Calculated properties

formula & space group & case & method & remark & conduction-band effective mass [m_e] & observed \\
\hline
C$_6$H$_{10}$Cl$_4$N$_4$Pd & P$\bar{1}$ & - & HSE06+D3(BJ) & doubtful & 2.23 & - \\
S & P3$_2$21 & - & HSE06+D3 & - & 0.99 & - \\
elpasolite ScNaCs$_2$Cl$_6$ & - & - & hybrid DFT (HSE06) & doubtful & 2.60 & - \\
C$_{10}$H$_{12}$P$_2$O$_4$ & P$\bar{1}$ & pressure: 0.5 GPa & DFT (LDA) & - & 1.58 & - \\
ordered Cs$_{0.5}$Rb$_{0.5}$Ag$_3$Te$_2$ & C2/m & uniaxial strain ∥ [001]: +1.6%, transverse dimensions constant & DFT (r2SCAN) & - & 0.70 & - \\
AlBN$_2$ & Pmma & - & DFT (LDA) & - & 0.58 & - \\
CSe$_2$ & P4$_2$/mnm & pressure: 2 GPa & rVV10 & - & 0.63 & - \\
C5H13N3O3 & P-1 & -2% biaxial strain in the (001) plane & r²SCAN+rVV10 & doubtful & 6.99 & - \\
pyrochlore Bi$_2$O$_7$Sn$_2$ & Fd$\bar{3}$m & (110)-plane biaxial strain: +1% & DFT (r2SCAN) & - & 0.40 & - \\
WO3 & P-421m & - & LAK & doubtful & 0.39 & WO3 (P21/c): electron mass 0.9 m_e (298 K, approximate value) \\
C$_{18}$H$_{12}$N$_4$ & P$\bar{1}$ & pressure: 2 GPa & PBEsol+D3(BJ) & - & 0.89 & - \\
C$_{10}$H$_{24}$P$_2$O$_4$ & C2/m & - & rVV10 & - & 1.98 & - \\
C$_{10}$H$_6$Cl$_2$N$_2$S$_2$ & P$\bar{1}$ & pressure: 4 GPa & r²SCAN+D3(BJ)-ATM & - & 0.74 & - \\
NaB6C & Amm2 & +3% biaxial strain in the (001) plane & DFT (r2SCAN) & - & 0.35 & - \\
BiCu$_2$O$_2$Se$_2$Y & Cm & - & DFT-PBEsol & - & 0.33 & - \\
BaS & Pm-3m & at 1.5 GPa & PBEsol+D3(BJ) & - & 0.29 & - \\
CdSiCl6 & R-3 & - & DFT (r2SCAN) & - & 0.50 & - \\
C$_{17}$H$_{10}$N$_5$O$_8$Te$_4$ & P$\bar{1}$ & - & mTASK & doubtful & 3.82 & - \\
Ag$_2$Ga$_2$S$_5$Zn & Cm & (001) in-plane biaxial strain of -1.5%, no out-of-plane cell relaxation & WC & - & 0.16 & - \\
BiCuO$_2$ & P2$_1$/m & - & HSE06+D3(BJ) & - & 0.44 & - \\
CdLi$_2$S$_2$Se$_2$Si & C2 & - & DFT (r2SCAN) & - & 0.24 & - \\
Ga4AlP3As2 & Imm2 & - & DFT (r2SCAN) & doubtful & 0.33 & - \\
beta-SeSn & Cmcm & (001) in-plane biaxial strain of +3%, no out-of-plane cell relaxation & hybrid DFT (HSE06) & - & 0.21 & - \\
ordered Ga$_{0.375}$Al$_{0.625}$P$_{0.125}$As$_{0.875}$ & R3m & pressure: 1.5 GPa & DFT (r2SCAN) & - & 0.34 & - \\
Ga4Al3As7 & R3 & at 2 GPa & DFT (r2SCAN) & - & 0.35 & - \\
Al$_2$Ca$_2$S$_5$ & P$\bar{3}$m1 & fixed Ca$_2$Al$_2$Se$_5$ cell & r²SCAN+D3(BJ) & - & 0.32 & - \\
C34H54S2 & P-1 & - & rVV10 & - & 4.12 & - \\
CsKSe & P4/nmm & fixed CsTlSe cell & SCAN & - & 0.29 & - \\
Lu$_2$O$_7$ScTa & Cmcm & - & DFT-PBEsol & - & 1.01 & - \\
AlB2N3 & C2/m & - & rev-vdW-DF2 & doubtful & 0.67 & - \\
MgO$_6$Zn$_5$ & C222 & (010) in-plane biaxial strain of +1.6%, no out-of-plane cell relaxation & vdW-DF-cx & - & 0.19 & - \\
C$_6$H$_{14}$N$_2$Te$_{10}$ & P$\bar{1}$ & -1.6% uniaxial deformation along [100] & rVV10 & - & 0.49 & - \\